DFT results

AlxGa1−xSb (x = 0.0625)/aluminum antimonide heterojunction, (001) orientation, at the in-plane lattice constant of GaSb
functional: HSE06 + SOC
conduction band lineup (AlSb measured from Al0.0625Ga0.9375Sb): 0.398 eV
valence band lineup (Al0.0625Ga0.9375Sb measured from AlSb): 0.418 eV
theoretical bandgap of Al0.0625Ga0.9375Sb: 0.640 eV
theoretical bandgap of AlSb: 1.456 eV

In0.5625Ga0.4375P0.9375Sb0.0625/In0.75Ga0.25P0.75Sb0.25 heterojunction, (001) orientation, at the in-plane lattice constant of AlP0.5Sb0.5
functional: HSE06 + SOC
conduction band lineup (In0.75Ga0.25P0.75Sb0.25 measured from In0.5625Ga0.4375P0.9375Sb0.0625): -0.168 eV
valence band lineup (In0.5625Ga0.4375P0.9375Sb0.0625 measured from In0.75Ga0.25P0.75Sb0.25): -0.392 eV
theoretical bandgap of In0.5625Ga0.4375P0.9375Sb0.0625: 1.399 eV
theoretical bandgap of In0.75Ga0.25P0.75Sb0.25: 0.840 eV

InxGa1−xAs (x = 0.375)/InxGa1−xAs (x = 0.8125) heterojunction, (110) orientation, at the in-plane lattice constant of InP
functional: HSE06 + SOC
conduction band lineup (In0.8125Ga0.1875As measured from In0.375Ga0.625As): -0.036 eV
valence band lineup (In0.375Ga0.625As measured from In0.8125Ga0.1875As): -0.079 eV
theoretical bandgap of In0.375Ga0.625As: 0.575 eV
theoretical bandgap of In0.8125Ga0.1875As: 0.460 eV

Al0.1875Ga0.8125As0.875P0.125/gallium arsenide heterojunction, (001) orientation, at the in-plane lattice constant of GaAs
functional: HSE06 + SOC
conduction band lineup (GaAs measured from Al0.1875Ga0.8125As0.875P0.125): -0.185 eV
valence band lineup (Al0.1875Ga0.8125As0.875P0.125 measured from GaAs): -0.146 eV
theoretical bandgap of Al0.1875Ga0.8125As0.875P0.125: 1.635 eV
theoretical bandgap of GaAs: 1.304 eV